DFT results

Hf2Mn (space group I4/mmm), on the lattice of Ta2Mn; GGA-PBEsol; DOS within ~0.2 eV of EF: 1.204 states/eV per atom; mean magnitude of the group velocity on the Fermi surface: 2.909 10⁵ m/s; G_Hill: 62.84 GPa; Hill-averaged Young's modulus: 171.2 GPa; second-order elastic constant C11: 352.7 GPa; second-order elastic constant C12: 126.3 GPa
calcium ferrite-type CaAl2O4 (space group Pnma, No. 62), at 4 GPa; EV93; reciprocal of the direction-averaged inverse hole effective mass: 1.428 mₑ
cubic CuTi4Te8 (space group F-43m, No. 216); DFT-LDA; DOS within ~0.4 eV of EF: 0.742 states/eV per atom
tetragonal gallium(III) telluride (Ga2Te3) (space group I41md, No. 109), in the Al2Te3 lattice; DFT-LDA; reciprocal of the direction-averaged inverse hole effective mass: 0.277 mₑ; vs expt.: unstrained Ga2Te3 (α, cubic, F-43m): hole mass = 0.23 m_e
orthorhombic Ni4Fe5Si3 (space group Imm2, No. 44); SevenNet-0 (machine-learned potential); ΔHf: -0.3 eV per atom
monoclinic C10H8N2O2 (space group P21/c, No. 14); r²SCAN+D3(BJ); computed min. direct gap: 3.342 eV
FeIr8 (space group I4/mmm), +3% biaxial strain in the (001) plane, other dimensions held; r²SCAN (remark: doubtful: the average over energy may be far from the value at the Fermi level itself, and can even change the other way); DOS within ~0.2 eV of EF: 0.957 states/eV per atom
orthorhombic Co3Ir (space group Imm2, No. 44), -1.6% (001) biaxial strain; MACE-MPA-0 (machine-learned potential); strain energy: 9.265 meV/atom; direction-averaged in-plane stress σip (positive for tension): -8.012 GPa